Simulation summary

molybdenum monocarbide (#187), vacancy-mediated migration of vanadium, occupying the Mo lattice site, associated with a missing Mo atom
functional: r²SCAN
remark: this method missed its lab check
activation energy of diffusion at a fixed vacancy concentration: 2.73 eV

rhodium silicide (#62), vacancy-mediated migration of Cu, at a Si lattice site with a paired Si vacancy, cell axes ordered b < a < c
functional: RPBE on r²SCAN geometries
remark: the same calculation in r2SCAN missed its lab check
activation energy of diffusion at a fixed vacancy concentration: 0.32 eV

AlCTi2 (#194), vacancy-mediated migration of Pd, occupying the Al lattice site, associated with a missing Al atom
functional: PBEsol on r²SCAN geometries
remark: the same calculation in r2SCAN missed its lab check
activation energy of diffusion at a fixed vacancy concentration: 0.74 eV

hafnium diboride (#191), vacancy-mediated migration of Ir, occupying the Hf lattice site, associated with a missing Hf atom
functional: PBEsol on r²SCAN geometries
remark: the same calculation in r2SCAN missed its lab check; may not be converged with the cell's size
activation energy of diffusion at a fixed vacancy concentration: 4.62 eV

ruthenium aluminide (#221), vacancy-mediated migration of Zr, occupying the Al lattice site, associated with a missing Al atom
functional: optB86b-vdW on r²SCAN geometries
remark: the same calculation in r2SCAN missed its lab check; a structure wasn't relaxed in its final electronic state; an upper bound; the vacancy wasn't relaxed in its final electronic state
activation energy of diffusion at a fixed vacancy concentration: 2.96 eV

Nb4N3 (I4/mmm), Au migration by the vacancy mechanism, on Nb's site, paired with a vacancy of Nb
functional: optB86b-vdW on r²SCAN geometries
remark: the same calculation in r2SCAN missed its lab check
activation energy of diffusion at a fixed vacancy concentration: 3.05 eV

NbN (P-6m2), Rh migration by the vacancy mechanism, on Nb's site, paired with a vacancy of Nb
functional: optB86b-vdW on r²SCAN geometries
remark: the same calculation in r2SCAN missed its lab check
activation energy of diffusion at a fixed vacancy concentration: 2.11 eV

dinickel silicide (#62), vacancy-mediated migration of Cd, at a Ni lattice site with a paired Ni vacancy, cell axes ordered b < a < c
functional: PBEsol on r²SCAN geometries
remark: the same calculation in r2SCAN missed its lab check
activation energy of diffusion at a fixed vacancy concentration: 1.11 eV